Within harmonic transition-state theory on RPBE//rev-vdW-DF2, the elementary step Ru(acac)3* → Ru(CH3C(O)CHC(CH2)O)(acac)2* + H* on Ru(0001) with 23.9 B nm⁻² preadsorbed (1.59 nm² cell, acac: acetylacetonate) (remark: the surface itself rearranges; the layer rearranges into a lower form than its reference; the search may have missed a lower arrangement of the layer; may be too fast, as any rise to the separated fragments isn't counted) is found to have a log10 of the reaction probability per collision from the gas (300 °C) of -26.8.